Formula & Space group & Theory & Structural energy difference relative to the Pca21 form [meV atom⁻¹] \\
\hline
monoclinic hafnium oxide & P21/c, #14 & SevenNet-0 (machine-learned potential) & -24.77 \\